According to transition-state theory on HSE06-D3(BJ)//r2SCAN+rVV10, the reaction [C5H7O2]* + MoCl5 → Cl* + [C5H7O2]MoCl4* at a full inhibitor layer of acetylacetone (enol) (bound by Hacac + OH* → C5H7O2* + H2O; 3.3 per nm²) on a-HfO2 with a surface OH coverage of 6.7 per nm² (surface cell area 1.19 nm², p = 10 Pa) (remark: not checked against measurements; an electron may have moved between the precursor and the surface; its electronic state is in doubt; one patch of a glass that a learned potential made; the adsorbed precursor is ionized, so this holds only at about one per cell; with estimated vibrations) has a log10 of the rate constant of the reaction from the adsorbed state in s⁻¹ (400 °C) of -0.6.

According to transition-state theory on rev-vdW-DF2//r2SCAN+rVV10, the reaction [C6H5O]* + Ru(tmm)(CO)3 → [C6H5O]Ru(tmm)(CO)2* + CO (Ru(tmm)(CO)3 = tricarbonyl(trimethylenemethane)ruthenium) at a full inhibitor layer of phenol (bound by phenol + OH* → C6H5O* + H2O; 4.1 per nm²), less one molecule per cell, on a-SiO2 with a surface OH coverage of 4.1 per nm² (surface cell area 1.45 nm², p = 10 Pa) (remark: not checked against measurements; from a constrained structure, not a true saddle; one patch of a glass that a learned potential made; the slab has a lower form; with estimated vibrations) has a log10 of the net rate per site in s⁻¹, ignoring competing reactions (150 °C) of -26.4, a log10 of the net rate per site in s⁻¹, ignoring competing reactions (250 °C) of -21.7 and a log10 of the net rate per site in s⁻¹, ignoring competing reactions (350 °C) of -18.5.

According to transition-state theory on rev-vdW-DF2//r2SCAN+rVV10, the reaction N-H* + MoOCl4 → N-MoCl4(OH)* on TiN(111), with a full layer of NH in the places of the next N (0.93 nm² cell, gas at 10 Pa) (remark: this method missed its lab check on sticking probabilities; crowded by its periodic images; the adsorbed molecule is an ion) has a log10 of the rate constant of the reaction from the adsorbed state in s⁻¹ (250 °C) of -0.9.

According to transition-state theory on r2SCAN+rVV10, the reaction C3H7O* → C3H6O + H* at a full inhibitor layer of isopropanol (bound by iPrOH → C3H7O* + ½ H2; 3.4 per nm²) on bare Cu(111) (1.48 nm² cell) (remark: this method missed its lab check on layers' densities and losses) has a log10 of the rate constant of desorption of the gaseous product in s⁻¹ (250 °C) of 11.3.